Calculated properties

monoclinic SnLa₄Te₂Se (P2/m, No. 10); r2SCAN+rVV10; mean Bader atomic volume of lanthanum 24.7 Å³; mean Bader atomic volume of tin 43.2 Å³; mean Bader atomic volume of tellurium 43.1 Å³; mean Bader atomic volume of selenium 35.2 Å³
tetragonal MgSc₂La (P4mm, No. 99); r²SCAN; average volume per atom 27.7 Å^3/atom
Na3GdBr3Cl3 (R3); r2SCAN+rVV10; magnetic moment per atom 0.70 Bohr magnetons per atom
orthorhombic Bi₂PtY₅ (Pnma, No. 62); r2SCAN+rVV10; total spin magnetic moment with spin-orbit coupling 1.17 μB per formula unit
triclinic C₂₂H₄₀N₆NiO₂ (P1̄, No. 2); r2SCAN+rVV10 shifted to the HSE06 gap; real part of the refractive index at 589 nm with the electric field 34° off the b axis 1.61; n (λ = 589 nm, E at 48° to c) 1.62; RI at 589 nm (vibration direction 13° from a) 1.70
CsScUSe5 (Cmcm); r2SCAN+rVV10; shear modulus 16.8 GPa; E-modulus 43.4 GPa; Poisson's ratio σ 0.29; ρ_calc 5.86 g cm⁻³; hydrostatic bulk modulus 33.7 GPa; universal anisotropic index 1.1
orthorhombic ZnAgLi₂F₈ (Cmmm, No. 65); r²SCAN; volume-normalized absorption cross section of a small nanosphere in water (400–700 nm) 11 μm²/μm³; volume-normalized absorption cross section of a small nanosphere in water (700–1350 nm) 8.5 μm²/μm³
cubic Bi₁₂Ir₄Sr (Im3̄, No. 204); r2SCAN+rVV10; N(EF) 0.31 per eV per atom
Pd7In (I4/mmm); r²SCAN; bulk modulus K 173 GPa
tetragonal GaMgLa₂ (P4/mmm, No. 123); r²SCAN; local magnetic moment on La 0.03 μ_B
triclinic Fe₂MnKBr₈ (P1, No. 1); r2SCAN+U+rVV10; hole eff. mass (2° from [11̄0]) 3.5 mₑ; hole eff. mass (11° from [110]) 16 mₑ; hole effective mass at 11° from the normal to the ab plane 26 mₑ
tetragonal Mn₄CrTa₅ (P4/mmm, No. 123); r²SCAN; volume-normalized absorption cross section of a small nanosphere in water (400–700 nm) 7.2 μm²/μm³; volume-normalized absorption cross section of a small nanosphere in water (700–1350 nm) 3.2 μm²/μm³